Computed values

* Sr2Au3As in Fmmm: Eliashberg theory (on r2SCAN's linear response, with PBEsol's spin-orbit correction) λ⟨ω²⟩ (r2SCAN, with any SOC correction) 73 meV², logarithmic average phonon frequency ω_log 9.7 meV
* Na2Sr3Pd in Cmmm, #65: r2SCAN λ⟨ω²⟩ (r2SCAN, with any SOC correction) 13 meV², ω_log (r2SCAN, with any SOC correction) 7.0 meV
* D88 Zr5Si3: r2SCAN λ⟨ω²⟩ (r2SCAN, with any SOC correction) 137 meV², ω_log (r2SCAN, with any SOC correction) 20.1 meV
* YSc2Pd3 in P4/mmm, #123: r2SCAN λ⟨ω²⟩ (r2SCAN, with any SOC correction) 72 meV², ω_log (r2SCAN, with any SOC correction) 10.8 meV
* Ta2GaC MAX phase: Eliashberg theory (on r2SCAN's linear response, with PBEsol's spin-orbit correction) λ⟨ω²⟩ (r2SCAN, with any SOC correction) 510 meV², ω_log (r2SCAN, with any SOC correction) 18.6 meV
* AgCd5 in Cm, #8: r2SCAN λ⟨ω²⟩ (r2SCAN, with any SOC correction) 30 meV², ω_log (r2SCAN, with any SOC correction) 8.7 meV
* Nb2C in Pnma: r2SCAN λ⟨ω²⟩ (r2SCAN, with any SOC correction) 229 meV², ω_log (r2SCAN, with any SOC correction) 26.0 meV
* InTi4N3 in P63/mmc, #194: r2SCAN λ⟨ω²⟩ (r2SCAN, with any SOC correction) 325 meV², logarithmic average phonon frequency ω_log 32.5 meV